First-principles data

| Compound | Space group | System | Theory | Remark | Result | lab value |
|---|---|---|---|---|---|---|
| alpha-quartz GeO2 | P3121 | (0001) surface, 17.1 Å film | HSE | - | calculated bandgap 5.1 eV | bulk GeO2 (hexagonal, quartz type, P3121): band gap = 6.6 eV |
| Al2CoRu(110) surface | No. 123 | 8.2 Å slab | GGA-PBE | doubtful: it includes the strain energy of another functional's geometry | E_surf 2.2 J/m² | - |
| Al2Ga2PAs3 | No. 115 | neutral Al-on-As antisite (next to 2 Al and 2 Ga), biaxially strained by +0.5% in the (001) plane (ordered-cell indices), supercell of 32 atoms, chemical potentials of the pure elements | DFT-LDA | doubtful: it includes the strain energy of another functional's geometry | defect formation energy 2.9 eV | - |
| InSb | I-4m2 | under +1% of biaxial strain in the (001) plane | revPBE | - | calculated HOMO-LUMO gap 0.019 eV | - |
| CuZrSiP(100) surface | No. 129 | 7.1 Å slab | r²SCAN | - | work function φ 4.7 eV | - |
| Si5C3 | No. 215 | - | PET-OMat-S (machine-learned potential) | - | bulk modulus 158 GPa | - |
| Mg2SSe(11-20) surface | No. 156 | 4.1 Å slab | GGA-PBE | - | mean nearest-neighbour distance 2.415 angstrom; extent of the slab's atomic coordinates along the surface normal 2.576 angstrom; shortest interatomic distance 2.380 angstrom | - |
| SnPbCdS3 | No. 6 | - | GGA-PBE | - | enthalpy of formation -0.5 eV per atom | - |